Ni(iPr-dad)2/SiH₂I₂ thermal ALD process for NiSi on NiSi(111) with mixed Ni/Si termination, doses: 10 Pa for 2 s then 100 Pa for 10 s, with 5 s purges, iPr-dad: 1,4-diisopropyl-1,4-diazabutadiene / a mean-field microkinetic model on optB88-vdW//rev-vdW-DF2 (worse than guessing on published processes) (remark: this model missed its lab check; growth from the precursor alone may be false; the model has no sink for the precursor's carbon, so any that stays limits growth; some by-products' volatility is assumed; no growth of NiSi, with solid Si3N4 favoured; that may be false, as this functional puts deposition too far uphill) / net growth per cycle (GPC) of Ni at 100 °C: 0.00 atoms/nm² / net growth per cycle (GPC) of Si at 100 °C: 0.00 atoms/nm² / net growth per cycle (GPC) of Ni at 200 °C: 0.00 atoms/nm² / net growth per cycle (GPC) of Si at 200 °C: 0.00 atoms/nm²
thermal ALD of Ni2Si on Ni-terminated δ-Ni2Si(100) (axes b < a < c) from NiCp(NO), then Si2Cl6, then H2, doses: 10 Pa for 2 s then 100 Pa for 10 s then 100 Pa for 10 s, with 5 s purges / a mean-field microkinetic model on r²SCAN+rVV10//rev-vdW-DF2 (worse than guessing on published processes) (remark: this model missed its lab check; the precursor already loosens a ligand as it lands; the model has no sink for the precursor's carbon, so any that stays limits growth; self-limited growth, off the film's composition, with solid SiO2 favoured; not yet steady) / net growth per cycle (GPC) of Ni at 100 °C: 0.33 atoms/nm² / net growth per cycle (GPC) of Si at 100 °C: 0.025 atoms/nm²